Relaxed structures from a DFT study of Ti on C's site at the 30° Shockley partial in C (Fd-3m)

They can include metastable forms and reference structures, such as a clean host or a free molecule. Learned potentials proposed many of the starting structures, and made any amorphous part.

The defect in the dipole's cell (C575Ti), relaxed in r2SCAN:
576
Lattice="13.4648 -12.3769 0.6472 12.7765 12.3769 -0.4994 0 0 10.0687" pbc="T T T"
C 7.857 5.914 -0.181
C 10.813 3.849 -0.058
C 16.617 4.384 -0.068
C 12.256 5.907 -0.057
C 16.608 5.915 -0.082
C 9.33 6.423 -0.116
C 13.71 6.421 -0.051
C 18.053 6.435 -0.124
C 9.345 7.971 -0.104
C 10.819 8.484 -0.053
C 9.402 1.781 -0.024
C 13.773 1.799 0.017
C 10.848 2.308 -0.017
C 15.208 2.321 -0.002
C 15.178 3.861 -0.038
C 12.266 4.366 -0.045
C 13.719 7.961 -0.039
C 15.17 8.471 -0.046
C 10.858 10.031 -0.009
C 15.194 10.01 -0.012
C 12.332 10.546 0.022
C 8.117 -0.293 0.133
C 12.396 -0.263 0.088
C 9.508 0.236 0.077
C 13.828 0.255 0.071
C 8.142 -1.854 0.206
C 16.844 -1.79 0.178
C 18.373 -4.379 0.306
C 6.735 -3.941 0.313
C 6.735 -2.455 0.303
C 5.279 -4.427 0.375
C 19.839 -3.862 0.371
C 19.843 -2.306 0.358
Ti 20.953 -0.138 0.362
C 21.394 -1.979 0.533
C 3.852 -1.859 0.465
C 3.887 -0.282 0.556
C 2.508 0.25 0.617
C 2.631 1.814 0.737
C 25.886 -0.262 0.755
C 24.47 0.267 0.779
C 4.13 2.315 0.801
C 4.161 3.861 0.861
C 21.665 2.379 1.009
C 21.679 3.908 1.007
C 5.643 4.355 0.975
C 7.12 6.439 1.042
C 8.607 3.84 1.137
C 18.782 4.42 1.124
C 18.779 5.936 1.112
C 6.027 -0.437 1.2
C 7.183 1.743 1.153
C 20.199 1.93 1.187
C 8.638 2.293 1.186
C 17.366 2.346 1.225
C 13.001 3.853 1.226
C 17.346 3.882 1.183
C 10.07 4.362 1.177
C 14.447 4.371 1.218
C 10.063 5.908 1.163
C 14.436 5.908 1.205
C 11.526 6.423 1.194
C 15.883 6.424 1.187
C 11.538 7.968 1.208
C 15.888 7.955 1.193
C 13.001 8.479 1.228
C 14.571 -0.258 1.34
C 11.657 0.25 1.336
C 15.997 0.266 1.322
C 11.592 1.793 1.268
C 15.941 1.812 1.262
C 13.034 2.312 1.262
C 13.035 10.023 1.267
C 14.493 10.537 1.273
C 11.753 -10.54 1.376
C 13.209 -10.027 1.38
C 13.242 -8.484 1.426
C 14.703 -7.975 1.443
C 13.234 -3.861 1.442
C 13.199 -2.32 1.41
C 10.288 -1.816 1.419
C 14.64 -1.802 1.404
C 10.227 -0.273 1.361
C 18.822 -0.195 1.402
C 7.347 0.202 1.35
C 10.351 -7.961 1.469
C 10.353 -6.428 1.48
C 14.713 -6.431 1.464
C 11.801 -5.913 1.46
C 16.176 -5.922 1.496
C 11.788 -4.376 1.452
C 16.165 -4.374 1.488
C 8.886 -3.882 1.497
C 17.627 -3.856 1.528
C 8.861 -2.345 1.465
C 17.594 -2.307 1.487
C 6.009 -1.909 1.549
C 19.052 -1.763 1.531
C 19.116 -6.457 1.618
C 7.455 -5.934 1.563
C 7.45 -4.415 1.557
C 20.593 -4.375 1.685
C 4.557 -3.915 1.657
C 4.573 -2.392 1.67
C 22.083 -3.883 1.797
C 22.106 -2.329 1.832
C 4.739 0.213 1.79
C 20.034 0.523 1.784
C 23.597 -1.809 1.896
C 1.787 -0.271 1.857
C 0.369 0.258 1.889
C 23.694 -0.24 2.006
C 22.309 0.338 2.092
C 4.866 1.764 2.055
C 22.385 1.868 2.212
C 6.386 2.246 2.301
C 6.385 3.821 2.284
C 20.955 4.43 2.299
C 7.857 5.914 2.337
C 19.479 2.49 2.421
C 19.49 3.962 2.378
C 7.858 4.351 2.354
C 16.609 5.917 2.435
C 9.329 6.425 2.403
C 18.054 6.437 2.394
C 9.341 7.976 2.418
C 9.394 1.78 2.496
C 13.774 1.8 2.535
C 18.067 1.864 2.499
C 10.845 2.306 2.502
C 15.207 2.321 2.516
C 10.811 3.848 2.459
C 15.178 3.861 2.48
C 12.265 4.366 2.472
C 16.618 4.386 2.451
C 12.256 5.908 2.46
C 13.711 6.422 2.466
C 13.721 7.963 2.476
C 10.813 8.489 2.464
C 15.175 8.474 2.469
C 10.845 10.037 2.506
C 15.207 10.015 2.502
C 12.322 10.547 2.538
C 13.915 -10.551 2.623
C 15.387 -10.036 2.65
C 12.402 -0.263 2.605
C 16.689 -0.246 2.623
C 9.468 0.238 2.607
C 13.832 0.256 2.589
C 18.055 0.286 2.598
C 11.047 -10.006 2.67
C 11.071 -8.472 2.706
C 15.424 -8.493 2.702
C 12.522 -7.964 2.696
C 12.528 -6.426 2.713
C 13.982 -5.915 2.718
C 9.617 -4.386 2.743
C 13.969 -4.375 2.711
C 11.056 -3.865 2.711
C 15.421 -3.861 2.725
C 11.025 -2.326 2.679
C 15.383 -2.32 2.689
C 8.119 -1.836 2.728
C 12.46 -1.806 2.657
C 16.824 -1.793 2.702
C 8.025 -0.302 2.661
C 16.899 -7.99 2.752
C 8.183 -6.433 2.797
C 16.91 -6.438 2.773
C 9.628 -5.916 2.753
C 18.381 -5.927 2.839
C 18.379 -4.364 2.825
C 6.716 -3.898 2.834
C 6.702 -2.353 2.823
C 5.276 -4.417 2.893
C 19.855 -3.834 2.893
C 19.854 -2.257 2.876
C 3.887 -1.859 2.979
C 21.386 -1.761 3.084
C 3.993 -0.302 3.059
C 2.554 0.245 3.115
C 2.643 1.81 3.247
C 25.865 -0.262 3.274
C 21.56 -0.193 3.311
C 24.441 0.268 3.301
C 20.21 0.471 3.272
C 4.136 2.308 3.312
C 4.165 3.859 3.374
C 21.671 2.417 3.508
C 21.683 3.927 3.53
C 5.645 4.355 3.49
C 20.235 1.947 3.604
C 18.777 5.943 3.641
C 7.121 6.444 3.558
C 7.162 1.736 3.68
C 8.632 2.287 3.705
C 8.604 3.837 3.654
C 13.002 3.853 3.743
C 17.341 3.888 3.71
C 10.069 4.359 3.693
C 14.446 4.371 3.736
C 18.777 4.431 3.657
C 10.062 5.907 3.679
C 14.436 5.908 3.722
C 11.526 6.422 3.71
C 15.882 6.423 3.705
C 11.539 7.968 3.722
C 15.887 7.953 3.712
C 13.002 8.479 3.742
C 18.923 -0.199 3.824
C 11.66 0.25 3.846
C 11.594 1.793 3.784
C 15.934 1.814 3.789
C 13.034 2.312 3.779
C 17.357 2.352 3.75
C 13.037 10.022 3.778
C 14.497 10.537 3.783
C 11.745 -10.541 3.896
C 13.205 -10.027 3.898
C 13.239 -8.484 3.943
C 13.197 -2.32 3.93
C 10.289 -1.816 3.931
C 14.636 -1.802 3.926
C 10.234 -0.272 3.869
C 14.56 -0.257 3.873
C 7.272 0.2 3.935
C 15.978 0.266 3.857
C 10.352 -7.952 3.987
C 14.702 -7.974 3.961
C 10.355 -6.423 3.998
C 14.712 -6.43 3.981
C 11.801 -5.911 3.978
C 16.177 -5.919 4.013
C 11.788 -4.375 3.97
C 16.167 -4.371 4.005
C 8.887 -3.882 4.008
C 13.233 -3.86 3.961
C 17.632 -3.848 4.044
C 8.863 -2.345 3.976
C 17.6 -2.297 4.002
C 19.069 -1.741 4.031
C 19.118 -6.454 4.133
C 7.454 -5.931 4.074
C 7.45 -4.414 4.065
C 20.593 -4.364 4.199
C 4.552 -3.918 4.179
C 4.563 -2.399 4.205
C 5.985 -1.906 4.159
C 22.075 -3.866 4.305
C 22.102 -2.309 4.356
C 23.6 -1.813 4.423
C 1.798 -0.273 4.358
C 4.662 0.219 4.372
C 0.378 0.257 4.39
C 5.973 -0.434 4.521
C 23.692 -0.248 4.549
C 22.251 0.301 4.615
C 4.846 1.774 4.583
C 22.356 1.861 4.714
C 6.379 2.257 4.821
C 6.382 3.825 4.801
C 20.958 4.428 4.817
C 19.525 2.377 4.908
C 19.513 3.914 4.889
C 7.858 4.353 4.87
C 7.857 5.915 4.852
C 9.329 6.426 4.915
C 18.051 6.439 4.914
C 9.342 7.979 4.927
C 9.402 1.781 5.01
C 18.108 1.84 4.998
C 10.848 2.307 5.018
C 15.204 2.322 5.036
C 10.813 3.848 4.975
C 15.176 3.862 4.999
C 12.266 4.366 4.989
C 16.615 4.388 4.97
C 12.257 5.907 4.976
C 16.607 5.918 4.954
C 13.71 6.421 4.982
C 13.72 7.96 4.993
C 10.819 8.485 4.978
C 15.171 8.471 4.987
C 10.859 10.028 5.021
C 15.195 10.009 5.019
C 13.92 -10.551 5.135
C 12.394 -0.263 5.126
C 16.753 -0.244 5.117
C 9.508 0.236 5.111
C 13.823 0.255 5.11
C 18.189 0.299 5.073
C 13.77 1.8 5.054
C 12.334 10.544 5.051
C 11.038 -10.017 5.184
C 15.392 -10.038 5.163
C 11.066 -8.476 5.223
C 15.426 -8.494 5.216
C 12.52 -7.967 5.213
C 12.528 -6.427 5.23
C 13.983 -5.915 5.235
C 13.97 -4.373 5.228
C 11.055 -3.864 5.229
C 15.425 -3.858 5.241
C 11.022 -2.325 5.197
C 15.388 -2.315 5.205
C 8.142 -1.854 5.24
C 12.456 -1.806 5.176
C 16.838 -1.788 5.214
C 8.117 -0.293 5.168
C 16.901 -7.991 5.268
C 8.18 -6.429 5.317
C 16.912 -6.438 5.288
C 9.627 -5.915 5.271
C 9.615 -4.384 5.261
C 18.38 -4.362 5.341
C 6.735 -3.939 5.348
C 6.735 -2.454 5.337
C 18.382 -5.927 5.355
C 5.278 -4.425 5.412
C 19.854 -3.831 5.408
C 19.851 -2.253 5.392
C 3.853 -1.86 5.497
C 21.377 -1.772 5.618
C 3.89 -0.282 5.586
C 2.512 0.25 5.646
C 25.889 -0.265 5.777
C 24.472 0.265 5.806
C 2.634 1.815 5.769
C 4.132 2.316 5.833
C 21.506 -0.215 5.872
C 4.162 3.862 5.894
C 21.671 2.396 6.024
C 21.683 3.919 6.045
C 5.644 4.356 6.008
C 7.122 6.441 6.073
C 6.027 -0.436 6.233
C 7.184 1.743 6.187
C 20.231 1.914 6.164
C 8.639 2.292 6.22
C 8.607 3.839 6.17
C 17.347 3.883 6.219
C 10.071 4.36 6.208
C 18.783 4.422 6.16
C 10.064 5.904 6.192
C 14.436 5.909 6.24
C 18.779 5.938 6.151
C 11.528 6.42 6.226
C 15.883 6.425 6.223
C 11.542 7.963 6.239
C 15.888 7.956 6.228
C 11.592 1.793 6.304
C 15.945 1.812 6.298
C 13.033 2.312 6.298
C 17.371 2.345 6.255
C 13.001 3.853 6.261
C 14.447 4.371 6.254
C 13.005 8.477 6.259
C 13.043 10.019 6.297
C 14.499 10.536 6.303
C 11.757 -10.542 6.406
C 13.213 -10.028 6.411
C 13.199 -2.319 6.446
C 14.641 -1.801 6.44
C 10.226 -0.273 6.397
C 14.574 -0.257 6.379
C 18.891 -0.206 6.367
C 7.347 0.202 6.384
C 11.656 0.25 6.372
C 16.003 0.267 6.357
C 13.242 -8.484 6.459
C 10.352 -7.956 6.504
C 14.704 -7.975 6.477
C 10.354 -6.425 6.515
C 14.714 -6.431 6.498
C 11.802 -5.912 6.494
C 16.177 -5.92 6.529
C 11.788 -4.375 6.486
C 16.168 -4.372 6.521
C 8.886 -3.881 6.532
C 13.234 -3.86 6.477
C 8.861 -2.345 6.5
C 17.598 -2.302 6.518
C 10.287 -1.816 6.454
C 19.057 -1.752 6.547
C 20.219 0.435 6.477
C 7.455 -5.93 6.599
C 7.45 -4.413 6.593
C 17.631 -3.851 6.561
C 6.009 -1.908 6.583
C 19.118 -6.455 6.65
C 20.597 -4.369 6.711
C 4.556 -3.914 6.692
C 4.573 -2.392 6.704
C 22.083 -3.88 6.815
C 4.74 0.213 6.823
C 22.12 -2.333 6.865
C 23.624 -1.826 6.931
C 1.798 -0.272 6.882
C 0.39 0.257 6.911
C 23.762 -0.259 7.039
C 22.376 0.279 7.078
C 4.866 1.764 7.089
C 22.399 1.86 7.213
C 6.386 2.245 7.335
C 6.385 3.82 7.317
C 20.96 4.429 7.33
C 19.506 2.452 7.415
C 19.503 3.94 7.402
C 7.858 4.35 7.387
C 7.858 5.911 7.368
C 9.333 6.416 7.428
C 18.055 6.435 7.43
C 9.349 7.958 7.437
C 9.393 1.78 7.53
C 18.098 1.851 7.514
C 10.844 2.306 7.536
C 10.811 3.848 7.493
C 15.18 3.861 7.514
C 12.266 4.366 7.507
C 16.62 4.384 7.485
C 12.256 5.907 7.494
C 16.61 5.916 7.471
C 13.711 6.422 7.5
C 13.722 7.962 7.511
C 10.823 8.477 7.494
C 15.175 8.474 7.504
C 10.866 10.02 7.539
C 15.208 10.015 7.536
C 12.403 -0.262 7.64
C 16.731 -0.243 7.641
C 9.468 0.238 7.642
C 13.835 0.256 7.624
C 18.127 0.291 7.585
C 13.776 1.799 7.569
C 15.211 2.32 7.55
C 12.34 10.54 7.567
C 13.924 -10.551 7.653
C 11.059 -10.015 7.695
C 15.392 -10.036 7.681
C 11.075 -8.474 7.738
C 15.427 -8.493 7.735
C 12.525 -7.965 7.729
C 12.53 -6.426 7.747
C 13.971 -4.373 7.745
C 11.057 -3.865 7.745
C 11.025 -2.326 7.714
C 15.388 -2.316 7.722
C 12.46 -1.806 7.692
C 16.835 -1.79 7.731
C 8.025 -0.302 7.695
C 16.901 -7.99 7.786
C 8.183 -6.433 7.832
C 16.912 -6.438 7.806
C 9.629 -5.916 7.787
C 13.983 -5.915 7.751
C 9.617 -4.386 7.778
C 15.425 -3.859 7.758
C 8.119 -1.835 7.762
C 18.383 -5.928 7.872
C 5.276 -4.417 7.929
C 18.381 -4.365 7.856
C 6.716 -3.897 7.869
C 19.86 -3.84 7.921
C 6.701 -2.353 7.858
C 19.866 -2.268 7.899
C 3.888 -1.858 8.013
C 21.421 -1.801 8.112
C 3.994 -0.302 8.094
C 2.558 0.245 8.149
C 20.302 0.428 8.202
C 25.909 -0.266 8.29
C 21.657 -0.227 8.281
C 24.518 0.259 8.315
C 2.644 1.81 8.281
C 4.136 2.308 8.346
C 4.165 3.858 8.409
C 21.693 2.403 8.517
C 5.644 4.353 8.524
C 20.271 1.903 8.588
C 21.69 3.919 8.555
C 7.12 6.436 8.59
C 7.161 1.736 8.714
C 8.631 2.287 8.74
C 8.603 3.837 8.689
C 17.349 3.88 8.739
C 10.069 4.359 8.728
C 18.786 4.413 8.684
C 10.063 5.905 8.713
C 18.781 5.934 8.672
C 11.527 6.421 8.745
C 15.882 6.423 8.739
C 15.887 7.953 8.747
C 18.973 -0.214 8.819
C 11.594 1.793 8.818
C 15.946 1.811 8.817
C 13.035 2.312 8.813
C 17.372 2.342 8.775
C 13.002 3.853 8.777
C 14.447 4.37 8.77
C 14.436 5.908 8.757
C 11.541 7.965 8.759
C 13.004 8.478 8.778
C 13.042 10.021 8.815
C 14.499 10.537 8.82
C 11.771 -10.544 8.922
C 13.217 -10.025 8.929
C 10.234 -0.272 8.904
C 14.573 -0.258 8.9
C 11.66 0.25 8.88
C 16.002 0.265 8.881
C 13.244 -8.483 8.976
C 10.357 -7.954 9.019
C 14.705 -7.973 8.994
C 10.356 -6.424 9.031
C 14.714 -6.43 9.015
C 11.803 -5.912 9.011
C 16.178 -5.92 9.047
C 11.789 -4.375 9.004
C 16.168 -4.372 9.038
C 8.887 -3.882 9.042
C 13.234 -3.86 8.994
C 8.863 -2.345 9.011
C 13.199 -2.319 8.963
C 17.603 -2.3 9.031
C 10.289 -1.816 8.965
C 14.641 -1.802 8.958
C 19.076 -1.76 9.049
C 7.271 0.2 8.969
C 7.456 -5.935 9.107
C 7.45 -4.416 9.099
C 17.633 -3.853 9.076
C 19.117 -6.459 9.167
C 20.595 -4.38 9.227
C 4.552 -3.918 9.214
C 4.563 -2.399 9.241
C 5.984 -1.906 9.194
C 22.093 -3.907 9.316
C 22.127 -2.381 9.37
C 23.628 -1.832 9.447
C 1.802 -0.272 9.397
C 4.661 0.219 9.408
C 0.387 0.257 9.427
C 23.79 -0.26 9.541
C 22.483 0.326 9.467
C 5.971 -0.434 9.558
C 4.845 1.774 9.619
C 22.403 1.845 9.709
C 6.382 3.824 9.836
C 20.961 4.416 9.846
C 6.378 2.257 9.856
C 19.527 2.352 9.948
C 19.52 3.898 9.917
C 7.857 4.352 9.906
C 18.111 1.835 10.03
C 16.762 -0.247 10.145
C 18.202 0.305 10.113
C 13.923 -10.551 10.17
C 11.058 -10.01 10.213
C 15.392 -10.038 10.198
C 12.524 -7.965 10.247
C 11.022 -2.326 10.231
C 15.391 -2.315 10.238
C 12.457 -1.806 10.209
C 11.073 -8.474 10.256
C 15.426 -8.495 10.251
C 16.899 -7.994 10.302
C 8.181 -6.435 10.349
C 12.53 -6.426 10.264
C 16.909 -6.443 10.323
C 9.627 -5.918 10.304
C 13.984 -5.914 10.269
C 9.615 -4.386 10.295
C 13.971 -4.373 10.262
C 11.055 -3.865 10.263
C 15.426 -3.858 10.275
C 18.377 -5.936 10.39
